crystal	symmetry	method	remark	polycrystalline transverse sound velocity [km s⁻¹]	Debye temperature from elastic wave velocities [K]
Nb2VW9	Immm	PET-OMAD-S (machine-learned potential)	-	2.445	325.7
AgLiCdSiSe3S	P1	PET-OMAD-S+D3(BJ) (machine-learned potential)	-	1.758	209.6
InGaAsP	P1	MACE-MPA-0 (machine-learned potential)	-	1.815	204.7
Mg2Zn6Se3STe4	Fmm2	SevenNet-l3i5 (machine-learned potential)	-	2.041	226.9
Y4Cu4O4SeS3	I4mm	MACE-MPA-0+D3(BJ) (machine-learned potential)	-	2.494	335.6
Ru2Ni3Pt5Pd2	Imm2	PET-OMat-S (machine-learned potential)	-	2.408	332.1
PdInPb	Ima2	r2SCAN	-	1.613	193.0
PdCu3Ag5	Imm2	MACE-MPA-0 (machine-learned potential)	-	1.857	247.8
BaAgI3	C2/m	PBEsol	-	1.204	118.5
Ti2Pt6CuAg3	Cm	PET-OMAD-S (machine-learned potential)	-	2.185	296.1
MgSc5Cu3Ni3	Imm2	PET-OMat-S (machine-learned potential)	-	2.730	359.3
Cd4Hg6Se4Te5S	Pm	Stillinger-Weber (force field)	-	1.642	175.4
Pt3CuNiAl3	I4mm	EAM (force field)	doubtful: it relaxed to a cell whose proportions differ from the given one's by over 8%	2.157	297.6
TiFe2Co5	I4/mmm	PBEsol	-	2.967	444.4
Sc2Zr2Fe2Si3Ge	Cm	MACE-MPA-0 (machine-learned potential)	-	3.648	476.3
NaCaNi4In4	P-1	HSE06	-	2.005	246.2
Sc4Te3Se	C2/m	PET-MAD-S 1.6 (machine-learned potential)	-	2.488	285.5
AcLaTl2Te3Se	Pm	SevenNet-l3i5 (machine-learned potential)	-	1.262	123.8
Sc2Zr3TiNb2C8	C2/m	PET-OMAD-S (machine-learned potential)	-	5.020	727.8
ZnHg3Ge2Te8	C2	PET-OMAD-S (machine-learned potential)	-	1.515	160.0
TiTa2Nb2C4	Cm	PET-OMat-S (machine-learned potential)	-	3.900	557.9
ZnCd4SeSTe3	Cm	Stillinger-Weber (force field)	-	2.068	222.5
ZrTaCo3Ni	R3m	EAM (force field)	-	2.523	354.9
SrCa4Bi2O2	Pmm2	r2SCAN	-	2.537	285.6
Cd4ZnSTe2Se2	C2	Stillinger-Weber (force field)	-	2.216	240.9
Co2Ni4CuPt3	C2	PET-OMat-S (machine-learned potential)	-	2.515	360.7
Sc2ZrNiCu2Al2Ga	Amm2	PET-OMat-S (machine-learned potential)	doubtful: it relaxed to a cell whose proportions differ from the given one's by over 8%	2.860	374.8
Ga8N2As3PSb2	C2	PET-MAD-S 1.6 (machine-learned potential)	-	2.943	357.2
SrFeOsO6	P312	SevenNet-l3i5 (machine-learned potential)	-	2.445	337.3
MgLaNO	Pca2_1	PBEsol	-	2.710	362.8
Ca6Cu14MgZn2Ag	R3m	PET-OMAD-S (machine-learned potential)	-	2.210	290.6
Sr6NiPt	P312	SevenNet-l3i5 (machine-learned potential)	-	1.346	127.8